Computed values

[HSE06] interstitial O near the interface of SiO2 on the polar faces of 4H-SiC, 0.3 Å into the 4H-SiC from interface 1, the Si face, (0001), of 4H-SiC against SiO2, bonded to 1 C + 1 Si at charge 0, bonded to 4 Si at charge -2 (remark: one site in one model; its depth differs with its charge; this method missed its lab check): isotropic C-13 hyperfine parameter of the atom with the largest spin population, charge -1 = 96.8 MHz
[HSE06] C on O's site with added F near the interface of amorphous SiO2 on amorphous InGaZnO4 (model 2), 3.7 Å into the amorphous InGaZnO4 from interface 1 (remark: one site in one model; this method missed its lab check): isotropic C-13 hyperfine parameter of the atom with the largest spin population, charge +4 = 298.2 MHz